Simulation summary

| compound | case | method | remark | shortest N-Si bond distance [angstrom] | largest bonded N–Si distance [angstrom] |
|---|---|---|---|---|---|
| amorphous Si$_3$N$_4$ with areal densities of 4.3 × 10¹⁴ NH$_2$/cm² and 4.3 × 10¹⁴ NH/cm² | surface N atom (bonded to 3 Si; 3.7 Å below the adsorbate-free surface's top heavy atom) beside intact adsorbed Mo(NMe2)4, coverage 0.86 per nm² | r2SCAN+rVV10 | one small patch, and a learned potential made the glass; the surface is metastable, as it has a lower form; partly dissociated, with a bond stretched by over 18%; a bond of the surface opens | 1.73 | 1.81 |